Simulation summary

## pyrochlore indium germanate, Mg atom occupying an In lattice site, substitution level 1/8
PBEsol results
remark: doubtful: it includes the strain energy of another functional's geometry
energy of substitution: -0.85 eV

## In3PAsSb (Imm2), neutral In vacancy (next to 2 As and 2 P), 30-atom cell, from the pure elements
SevenNet-0 (machine-learned potential) results
formation enthalpy: 2.15 eV

## GaAl3O6 (Pm, monoclinic), neutral Ga interstitial, 30-atom cell, chemical potentials of the pure elements
PBEsol results
formation enthalpy: 6.70 eV

## hcp aluminum, neutral lattice vacancy, 36-site supercell
PBEsol results
N(E) within ~0.4 eV of EF: 0.402 states/eV per atom

## In6Te3Se2S (Cm, monoclinic), freestanding sheet, 2 ML
LDA results
remark: doubtful
EA: 4.64 eV

## W4CrMoN6 (P1)
HSE06 results
largest on-site spin moment: 2.786 μB

## Zn5SSe3Te (Imm2, orthorhombic)
Stillinger-Weber (force field) results
B0: 77 GPa

## Mg6SeTe5 (P-3m1, trigonal), (10-10) face, slab thickness = 10.7 Å
PBEsol results
avg. NN distance rNN: 2.720 Å
distance between the top and bottom atomic planes of the slab: 11.86 Å
shortest interatomic contact: 2.483 Å

## wurtzite magnesium telluride, P atom occupying a Te lattice site, substitution level 1/18
PBEsol results
a-axis lattice constant: 4.535 Å
lattice parameter c: 7.375 Å
average distance from the dopant site to its 4 nearest neighbors: 2.487 Å
volume change per atom: -1.728 %

## silicon disulfide, freestanding sheet
HSE06 results
EA: 2.75 eV

## AlB2-type magnesium diboride (P6/mmm, hexagonal), (11-20) face, slab thickness = 7.7 Å
r2SCAN results
remark: doubtful: it includes the strain energy of another functional's geometry
surface energy: 2.59 J m-2

## Hg3Zn3Se3Te2S (P31m, trigonal)
PBE results
B0: 45 GPa